Computed values

- trigonal BaSb$_{2}$O$_{6}$(11$\bar{2}$0) on top of orthorhombic LaOS(201): r2SCAN+rVV10 with HSE06 band edges valence band offset ΔE$_{v}$ (positive if lower in LaOS) -3.45 eV, conduction band offset ΔE$_{c}$ (positive if lower in LaOS) -1.10 eV
- TiO$_{2}$(110) [P4$_{2}$/mnm] on top of zircon-type HfSiO$_{4}$(101), lattice match 3: r2SCAN+rVV10 with HSE06 band edges valence band offset ΔE$_{v}$ (positive if lower in HfSiO$_{4}$) -0.208 eV, conduction band offset ΔE$_{c}$ (positive if lower in HfSiO$_{4}$) -4.12 eV